DFT results

1. Cs₂Ge₁₁ (Ama2), spin polarization neglected: r2SCAN ΔH_f -0.10 eV/atom
2. MgSn2As2 (R-3m): vdW-DF-cx ΔH_f -0.25 eV/atom